First-principles data

r²SCAN predicts that Nb4B2SnSb in P-6m2 (on the lattice of Nb4B2SnAs) has a resistivity from phonons at 300 K (in the basal plane) of 21.22 μΩ cm, a resistivity from phonons at 300 K (along c) of 16.94 μΩ cm, an electron-phonon coupling constant λ of 0.212 and an electrons' mean free path at 300 K of 13.40 nm.